compound & symmetry & case & theory & remark & result \\
\hline
PtSe2 & No. 227 & - & PET-OMAD-S (machine-learned potential) & - & Voigt–Reuss–Hill shear modulus 18.92 GPa; VRH Young's modulus 48.03 GPa; elastic constant C11 56.68 GPa; elastic constant C12 23.75 GPa; elastic constant C44 20.75 GPa; Voigt-Reuss-Hill Poisson ratio ν_VRH 0.270 \\
rock-salt ZrC & Fm-3m & +2% uniaxial strain along [111], other dimensions held & rev-vdW-DF2 & - & electronic density of states near the Fermi level (within about 0.2 eV) 0.153 states/eV per atom; average Fermi velocity 5.384 10⁵ m/s; strain energy Es 7.030 meV/atom; σ_uniaxial (tensile > 0) 8.607 GPa \\
AuCuGa2TeSe3 & No. 8 & - & HISS & - & theoretical band gap Eg 0.80 eV \\
LiFeI4 & I-4 & - & PET-OMat-S (machine-learned potential) & not the ground state & V/N 43.3 Å³ per atom \\
Y2RuSi & Amm2 & - & r2SCAN+rVV10 & - & V/N 21.7 Å³ per atom \\
Y6InAgZn4 & I4/mmm & - & HSEsol & - & electronic density of states near the Fermi level (within about 0.4 eV) 0.603 states/eV per atom \\
BiTeI & P3m1 & - & r2SCAN+D3(BJ) & - & V/N 38.6 Å³ per atom \\
Al8PAs7 & No. 160 & - & PET-OMat-S (machine-learned potential) & - & V/N 23.2 Å³ per atom \\
RaSrSTe & R3m & +3% uniaxial strain along [0001], other dimensions held & PBEsol+SOC & - & theoretical band gap Eg 1.40 eV \\
Ba3HfTiSnO9 & P3m1 & - & DFT (r2SCAN) & - & lowest optical phonon frequency at Γ (imaginary shown as negative) 94.77 cm⁻¹; relative permittivity εr (electronic contribution, averaged over directions) 4.688; direction-averaged n(0) 2.165; birefringence (ne − no) -0.010 \\
Sn2InN & No. 166 & - & rev-vdW-DF2 & - & V/N 21.0 Å³ per atom \\
Hf3RhCu2 & No. 123 & - & hybrid DFT (HSE06) & - & electronic density of states near the Fermi level (within about 0.2 eV) 0.800 states/eV per atom \\